Calculated properties

| compound | space group | system | method | remark | result |
|---|---|---|---|---|---|
| kesterite-type Cu<sub>2</sub>GeTe<sub>4</sub>Zn | - | Ga replacing Ge (GaGe), on 1 of 5 sublattice sites | DFT (r2SCAN) | - | lattice constant a 6.016 Å; lattice constant c 11.98 Å; mean distance from the doped site to its 4 nearest neighbours 2.638 Å; change in volume per atom -0.377 % |
| orthorhombic ThIr<sub>2</sub>Ge<sub>2</sub> (thorium iridium germanide) | Cmme | Sn replacing Ge (SnGe) (5-fold site), on 1 of 12 sublattice sites | DFT (r2SCAN) | - | lattice constant a 6.058 Å; lattice constant b 6.056 Å; lattice constant c 10.16 Å; mean distance from the doped site to its 5 nearest neighbours 2.624 Å; change in volume per atom 1.545 % |
| tetragonal GePbTe<sub>6</sub> | P4/mmm | - | DFT (r2SCAN) | - | lattice constant a 4.484 Å; lattice constant c 6.334 Å; density 6.814 g/cm³; mean distance to the nearest neighbour 3.167 Å; mean distance from Pb to its 6 nearest neighbours 3.170 Å; mean distance from Ge to its 6 nearest neighbours 3.170 Å |
| rhombohedral MgS<sub>4</sub>TeZn<sub>4</sub> | R3m | As replacing S (AsS) (site 3 of 4), on 1 of 16 sublattice sites | DFT (r2SCAN) | - | lattice constant a 3.944 Å; lattice constant c 48.99 Å; mean distance from the doped site to its 4 nearest neighbours 2.378 Å; change in volume per atom 0.451 % |
| RuSi4P4 | P1 | Sb substituting for P (site 2 of 4), 1 in 16 | DFT (r2SCAN) | - | lattice constant a 4.990 Å; lattice constant b 5.699 Å; lattice constant c 6.218 Å; mean distance from the doped site to its 4 nearest neighbours 2.536 Å; change in volume per atom 2.127 % |
| rhombohedral RbKSr<sub>2</sub>I<sub>6</sub> (rubidium potassium strontium iodide) | R3 | Se replacing I (SeI) (site 1 of 2), on 1 of 18 sublattice sites | hybrid DFT (HSE06) | - | lattice constant a 8.747 Å; lattice constant c 22.46 Å; mean distance from the doped site to its 4 nearest neighbours 3.425 Å; change in volume per atom -0.658 % |
| tetragonal MgLa<sub>2</sub>Sn<sub>9</sub> intermetallic | P4/mmm | Pb replacing Sn (PbSn) (site 3 of 4), on 1 of 18 sublattice sites | DFT (r2SCAN) | - | lattice constant a 4.793 Å; lattice constant c 14.15 Å; mean distance from the doped site to its 12 nearest neighbours 3.431 Å; change in volume per atom 0.571 % |
| monoclinic WMoS<sub>4</sub> (tungsten molybdenum sulfide) | Cm | - | r2SCAN+D3(BJ) | - | lattice constant a 12.47 Å; lattice constant b 3.171 Å; lattice constant c 5.493 Å |
| LaAu3Al3 | - | (100) film, about 9 Å thick (on the ordered crystal's own axes) | DFT (PBEsol) | - | lattice constant a 7.041 Å; lattice constant b 8.611 Å; mean distance to the nearest neighbour 2.638 Å; height between the outermost atoms 6.838 Å |
| Ba3Ge2Si2 | Immm | As substituting for Si, 1 in 10 | DFT (r2SCAN) | - | lattice constant a 4.241 Å; lattice constant b 5.090 Å; lattice constant c 19.27 Å; mean distance from the doped site to its 3 nearest neighbours 2.676 Å; change in volume per atom 1.072 % |
| Mg3Pt7 | - | (100) film, about 14 Å thick ({110} on the underlying cubic axes) | DFT (PBEsol) | - | lattice constant a 3.937 Å; lattice constant b 5.529 Å; mean distance to the nearest neighbour 2.689 Å; height between the outermost atoms 12.43 Å |
| rhombohedral Pt<sub>3</sub>NiCuAl<sub>3</sub> intermetallic | R3 | Li replacing Ni (LiNi), on 1 of 4 sublattice sites | DFT (r2SCAN) | - | lattice constant a 6.781 Å; lattice constant c 8.406 Å; mean distance from the doped site to its 13 nearest neighbours 2.776 Å; change in volume per atom 0.864 % |
| tetragonal Ca<sub>3</sub>MgO<sub>4</sub> (calcium magnesium oxide) | P4/mmm | - | DFT (r2SCAN) | - | lattice constant a 3.332 Å; lattice constant c 9.309 Å |
| monoclinic GaIn<sub>3</sub>S<sub>4</sub>Te<sub>2</sub> | Cm | - | DFT (r2SCAN) | - | lattice constant a 13.72 Å; lattice constant b 4.024 Å; lattice constant c 11.91 Å |
| hexagonal Nb<sub>6</sub>CuP<sub>2</sub> (niobium copper phosphide) | P-62m | - | DFT (PBEsol) | - | lattice constant a 6.818 Å; lattice constant c 3.497 Å; density 8.055 g/cm³; mean distance to the nearest neighbour 2.569 Å; mean distance from P to its 9 nearest neighbours 2.651 Å |
| Nb5Si3 | P63/mcm | Rh substituting for Nb (8-fold site), 1 in 20 | DFT (r2SCAN) | - | lattice constant a 7.530 Å; lattice constant c 5.237 Å; mean distance from the doped site to its 8 nearest neighbours 2.607 Å; change in volume per atom -0.989 % |
| hexagonal CaMgCu intermetallic | P-62m | - | DFT (r2SCAN) | - | lattice constant a 7.572 Å; lattice constant c 4.109 Å; density 3.123 g/cm³; mean distance to the nearest neighbour 2.900 Å; shortest distance between two atoms 2.752 Å |
| trigonal Al<sub>4</sub>As<sub>3</sub>In<sub>2</sub>Sb<sub>3</sub> | P3m1 | - | DFT (r2SCAN) | - | lattice constant a 4.286 Å; lattice constant c 21.05 Å |
| tetragonal Ca<sub>2</sub>Ga<sub>7</sub>Ge (calcium gallium germanide) | P-4m2 | - | DFT (PBEsol) | - | lattice constant a 4.377 Å; lattice constant c 10.40 Å |
| tetragonal BaLa<sub>2</sub>MnS<sub>5</sub> (barium lanthanum manganese sulfide) | I4/mcm | Lu replacing La (LuLa), on 1 of 8 sublattice sites | DFT (PBEsol) | not the ground state | lattice constant a 7.843 Å; lattice constant c 13.47 Å; mean distance from the doped site to its 8 nearest neighbours 2.876 Å; change in volume per atom -1.299 % |
| AlBP2 | Pmn21 | - | DFT (r2SCAN) | - | lattice constant a 3.475 Å; lattice constant b 6.324 Å; lattice constant c 5.739 Å |
| WPt2 | Immm | - | DFT (PBEsol) | - | lattice constant a 2.760 Å; lattice constant b 3.938 Å; lattice constant c 8.264 Å |
| orthorhombic W<sub>3</sub>MoC<sub>4</sub> (tungsten molybdenum carbide) | Imm2 | - | DFT (r2SCAN) | - | lattice constant a 2.914 Å; lattice constant b 11.32 Å; lattice constant c 5.041 Å; density 13.88 g/cm³; mean distance to the nearest neighbour 2.194 Å; shortest distance between two atoms 2.190 Å |
| L12 Cu<sub>3</sub>Zn | - | Au replacing Cu (AuCu), on 1 of 24 sublattice sites | DFT (r2SCAN) | - | lattice constant a 3.653 Å; mean distance from the doped site to its 12 nearest neighbours 2.644 Å; change in volume per atom 1.821 % |